Computed values

Calculations on the reaction O-H* + Hf(NMe2)4 → O-Hf(NMe2)3* + HNMe2 (Hf(NMe2)4 = tetrakis(dimethylamido)hafnium) at a full inhibitor layer of CF3COOH (bound by CF3COOH + OH* → C2O2F3* + H2O; 3.4 per nm²), less one molecule per cell, on amorphous SiO₂ surface bearing 4.1 OH groups per nm² (1.45 nm² cell, gas at 10 Pa) with transition-state theory on r2SCAN+rVV10 (remark: not checked against measurements; from a constrained structure, not a true saddle; one patch of a glass that a learned potential made; the slab has a lower form; with estimated vibrations) yield a log10 of the net rate per site in s⁻¹, ignoring competing reactions (150 °C) of -1.4, a log10 of the net rate per site in s⁻¹, ignoring competing reactions (250 °C) of -2.2 and a log10 of the net rate per site in s⁻¹, ignoring competing reactions (350 °C) of -2.7.